Computed values

* oxygen vacancy in amorphous InGaZnO$_4$ (cooling rate 270 K/ps), sample #5 (168 atoms), Fermi level at the CBM, relative to ½O$_2$: HSE06 (relaxed in HSE06) (remark: a learned potential made the glass; not checked against measurements) site-minimum formation energy, charge 0 2.08 eV